{"compound": "interstitial oxygen near the interface between amorphous Al2O3 and the underlying amorphous InGa3Zn2O8", "system": "1.2 Å into the amorphous Al2O3 from interface 2, bonded to 1 Ga + 1 O + 1 Zn at charge +2, bonded to 2 Al + 1 Zn at charge -2", "method": "TASK", "remark": "one site in one model; shallow levels aren't counted; includes a wider rearrangement of the stack", "stable charge with the Fermi level at the VBM of amorphous InGa3Zn2O8 [e]": 0.00, "stable charge with the Fermi level at the CBM of amorphous InGa3Zn2O8 [e]": -2}
{"compound": "an O vacancy with added N near the interface of amorphous HfO2 on amorphous InGa3Zn2O8", "system": "1.0 Å into the amorphous HfO2 from interface 1", "method": "HSE06", "remark": "one site in one model; shallow levels aren't counted; includes a wider rearrangement of the stack", "stable charge with the Fermi level at the VBM of amorphous InGa3Zn2O8 [e]": 4, "stable charge with the Fermi level at the CBM of amorphous InGa3Zn2O8 [e]": -1}